## As2TlO4F [C2/m]
GGA-PBEsol results
avg. NN distance at the As site (8 neighbors): 2.405 Å